Computed values

[r²SCAN] AuBiO2 (P21/m): average volume per atom = 17.5 Å³ per atom
[PBEsol] Al3Rh2 (P-3m1, trigonal): near-Fermi-level density of states (DOS, window half-width ≈ 0.4 eV) = 0.510 states/eV per atom